Computed values

Sn3GeSe4 [P2/c], (010) surface, 16.6 Å film by WC (remark: doubtful: it includes the strain energy of another functional's geometry) -> surface energy 0.35 J/m2
(11-20) LiInSe<sub>2</sub> surface [R-3m, no. 166], 11.7 Å slab by r2SCAN meta-GGA -> surface energy 0.47 J/m2
(11-20) ZrNiGe surface [P6<sub>3</sub>mc, no. 186], 8.1 Å slab by PET-OMat-S (machine-learned potential) -> surface energy 1.92 J/m2
(110) Pd<sub>2</sub>AuCu<sub>3</sub> surface [P4/mmm, no. 123], 8.6 Å slab by GGA-PBEsol -> surface energy 1.58 J/m2
(010) HfO<sub>2</sub> surface [C2/m, no. 12], 11.8 Å slab by r2SCAN meta-GGA -> surface energy 1.66 J/m2
(11-20) Zr<sub>2</sub>Ni<sub>3</sub>CuGa<sub>2</sub> surface [P3m1, no. 156], 6.1 Å slab by GGA-PBEsol -> surface energy 2.09 J/m2
(110) ZrGeO<sub>4</sub> surface [I4<sub>1</sub>/amd, no. 141], 7.1 Å slab by HSE06 hybrid DFT -> surface energy 1.13 J/m2
(010) V<sub>5</sub>Ir surface [Cmmm, no. 65], 18.7 Å slab by GGA-PBEsol -> surface energy 3.36 J/m2